Calculations on VTi2S4Se2 (space group P3m1) with PBE+D3(BJ) yield an E_form of -1.16 eV/atom. Calculations on Fe2CoPd (space group P2/m) with DFT-PBE yield an E_form of 0.07 eV/atom. Calculations on the Sr-Zr-Bi compound SrZrBi2 (space group R-3m) with PET-MAD-S 1.6 (machine-learned potential) yield an E_form of -0.77 eV/atom. With DFT-PBE, we obtain for K6MnTe4 (space group P63mc) (spins ferromagnetic) (remark: doubtful: it includes the strain energy of another functional's geometry) an E_form of -0.91 eV/atom. Calculations on CdPbPSb (space group R3m) with RPBE yield an E_form of 0.15 eV/atom. With SevenNet-l3i5 (machine-learned potential), we obtain for HfSi3O8 (space group R3m) an E_form of -2.87 eV/atom. With DFT-PBEsol, we obtain for alpha-LiGaO2 (space group R-3m) an E_form of -2.08 eV/atom. Calculations on Hf2ZrNiSi4 (space group Pm) with MACE-MPA-0 (machine-learned potential) yield an E_form of -0.61 eV/atom. Calculations on AlBN2 (space group P-62m) with PET-MAD-S 1.6 (machine-learned potential) (remark: doubtful: it includes the strain energy of another functional's geometry) yield an E_form of -1.07 eV/atom. Calculations on the Re-Mn-Pt compound Re3Mn3Pt2 (space group P-6m2) with DFT-PBEsol yield an E_form of -0.18 eV/atom. With PET-MAD-S 1.6 (machine-learned potential), we obtain for Zr2S3Te (space group Pmn21) (remark: doubtful: it includes the strain energy of another functional's geometry) an E_form of -1.46 eV/atom. With DFT-PBEsol, we obtain for the Co-Au-Sn compound Co3Au3Sn2 (space group R-3m) an E_form of 0.14 eV/atom.